First-principles data

trigonal Sb2Te(0001)/cubic LaCd(110) stack by r2SCAN+rVV10 → work of separation 1.43 J/m², shortest distance across 2.82 Å, contact potential 1.60 eV
ScPt/4H-SiC(0001) metal-semiconductor junction by r²SCAN → interface energy 1.68 J/m²